Computed values

Calculations on laffittite (AgHgAsS₃) ((001) plane strained biaxially by +1%) with PBE+D3(BJ) (remark: doubtful) yield a harmonic average of the effective mass of holes over crystal directions of 1.187 mₑ.
With DFT (PBEsol), we obtain for tetragonal HfZr₂TiO₈ (space group #121) (+1.5% axial strain along [110] at fixed cross-section) a harmonic average of the effective mass of holes over crystal directions of 1.633 mₑ, a strain energy per atom of 1.842 meV/atom and a σ_uniaxial (tensile > 0) of 4.137 GPa.
Calculations on orthorhombic Cs₂Nb₂I₃Br₃ (space group #38) with DFT (PBEsol) (remark: doubtful) yield a harmonic average of the effective mass of holes over crystal directions of 1.193 mₑ.
With r2SCAN meta-GGA, we obtain for rutile zinc(II) fluoride (uniaxially strained by +1.5% along [001]) (remark: doubtful) a harmonic average of the effective mass of holes over crystal directions of 1.699 mₑ.
In the lab, TiO2 (anatase, I41/amd) shows a hole mass of 0.8 m_e (298 K). With DFT (PBE), we obtain for tetragonal TiO₂ (titanium(IV) oxide) (space group #137) (remark: doubtful) a harmonic average of the effective mass of holes over crystal directions of 1.259 mₑ.
Calculations on Pb4HgS4Se (space group Cm) with DFT (PBEsol) (remark: doubtful) yield a harmonic average of the effective mass of holes over crystal directions of 0.436 mₑ.
With DFT-LDA, we obtain for monoclinic HfSSe (space group #12) (remark: doubtful: the gap is so narrow that the bands may be inverted) a harmonic average of the effective mass of holes over crystal directions of 0.248 mₑ.
With GFN1-xTB (tight binding), we obtain for trigonal GeSi₅ (space group #156) ((0001) plane strained biaxially by -2%) (remark: doubtful: the gap is so narrow that the bands may be inverted) a harmonic average of the effective mass of holes over crystal directions of 0.364 mₑ.
With DFT (PBE), we obtain for orthorhombic Sn₂ZrTiO₆ (space group #25) (uniaxially strained by +1% along [001]) (remark: doubtful) a harmonic average of the effective mass of holes over crystal directions of 0.559 mₑ.
Calculations on a sheet of ScTeCl (-2% uniaxial strain along a shortest lattice vector) with r2SCAN+rVV10 yield a harmonic average of the effective mass of holes over crystal directions of 1.636 mₑ.
Calculations on trigonal Cd₆SeTe₅ (space group #156) with mBJ yield a harmonic average of the effective mass of holes over crystal directions of 0.382 mₑ.
Calculations on SiC3 (space group Imm2) (+3% uniaxial strain along [100], other dimensions held) with GFN1-xTB (tight binding) yield a harmonic average of the effective mass of holes over crystal directions of 1.052 mₑ, a strain energy per atom of 12.52 meV/atom and a σ_uniaxial (tensile > 0) of 15.52 GPa.
Calculations on defect chalcopyrite zinc selenogallate with DFT (PBEsol) yield a harmonic average of the effective mass of holes over crystal directions of 0.264 mₑ.
Calculations on monoclinic ScB₄Al₃N₈ (space group #6) with DFT (PBEsol) (remark: doubtful) yield a harmonic average of the effective mass of holes over crystal directions of 0.945 mₑ.
Calculations on cubic perovskite CaHfO3 (space group Pm-3m) with r2SCAN meta-GGA (remark: doubtful) yield a harmonic average of the effective mass of holes over crystal directions of 1.912 mₑ.
With MS2, we obtain for monoclinic InGa₃N₄ (space group #6) a harmonic average of the effective mass of holes over crystal directions of 0.275 mₑ.
Calculations on trigonal WMo₃S₄Se₄ (space group #156) ((0001) plane strained biaxially by -2%) with r2SCAN+D3(BJ) yield a harmonic average of the effective mass of holes over crystal directions of 1.187 mₑ, a strain energy per atom of 13.28 meV/atom and an average in-plane stress (tensile positive) of -5.605 GPa.
Calculations on monoclinic Zn₆STe₅ (space group #8) with DFT (PBE) yield a harmonic average of the effective mass of holes over crystal directions of 0.222 mₑ.
With DFT (PBEsol), we obtain for hexagonal KZnSb (space group #186) a harmonic average of the effective mass of holes over crystal directions of 0.108 mₑ.
With r2SCAN meta-GGA, we obtain for monoclinic K₂TeCl₆ (potassium hexachlorotellurate(IV)) (space group #14) a harmonic average of the effective mass of holes over crystal directions of 2.703 mₑ.
Calculations on tetragonal BaZrO₂Cl₂ (space group #99) (at a pressure of 4 GPa) with DFT (PBEsol) (remark: doubtful) yield a harmonic average of the effective mass of holes over crystal directions of 1.483 mₑ.
With mBJ, we obtain for monoclinic ScGa₄Al₃N₈ (space group #6) (uniaxially strained by -1% along [100]) a harmonic average of the effective mass of holes over crystal directions of 0.887 mₑ.
Calculations on an isolated sheet of HgI₂ (mercury diiodide) with GLLB-SC (remark: doubtful) yield a harmonic average of the effective mass of holes over crystal directions of 0.862 mₑ.
Calculations on rhombohedral Mg₆ZnS₇ (space group #166) (uniaxially strained by +2% along [0001]) with r2SCAN+D3(BJ) yield a harmonic average of the effective mass of holes over crystal directions of 0.968 mₑ.
In experiments on unstrained Fe2O3 (α, corundum, R-3c), the ordered moment is 5 μB (for Fe). Calculations on α-diiron trioxide (space group #167) ((0001) plane strained biaxially by +3%) with r2SCAN meta-GGA (remark: doubtful: the run may have ended in a false, metastable or unconverged electronic or spin state) yield a harmonic average of the effective mass of holes over crystal directions of 2.157 mₑ and a maximum local spin moment of 4.022 Bohr magnetons.
With r2SCAN+rVV10, we obtain for monoclinic Sc₆BN₇ (space group #12) a harmonic average of the effective mass of holes over crystal directions of 0.371 mₑ.
Calculations on trigonal GaAlN₂ (space group #156) (uniaxially strained by -1% along [1-100]) with AM05 yield a harmonic average of the effective mass of holes over crystal directions of 0.580 mₑ.
With DFT (PBE), we obtain for monoclinic Al₄P₃As (space group #8) (-3.6% axial strain along [010] at fixed cross-section) a harmonic average of the effective mass of holes over crystal directions of 0.325 mₑ, a strain energy per atom of 13.66 meV/atom and a σ_uniaxial (tensile > 0) of -5.738 GPa.
With r2SCAN meta-GGA, we obtain for a sheet of Ga4Se3S (remark: doubtful) a harmonic average of the effective mass of holes over crystal directions of 2.646 mₑ.
Calculations on PbSi4C5 (space group I-4) with DFT (PBEsol) yield a harmonic average of the effective mass of holes over crystal directions of 0.489 mₑ, a shear modulus (VRH average) of 152.1 GPa, a Hill Young's modulus EH of 361.7 GPa, an elastic stiffness c11 of 365.9 GPa and an elastic stiffness c12 of 91.31 GPa.
With DFT-LDA, we obtain for Mo4SSe5Te2 (space group Pm) (-2.25% uniaxial strain along [010]) a harmonic average of the effective mass of holes over crystal directions of 1.165 mₑ.
Calculations on tetragonal RbInTi₂O₆ (space group #121) (at a pressure of 4 GPa) with GLLB-SC yield a harmonic average of the effective mass of holes over crystal directions of 1.563 mₑ.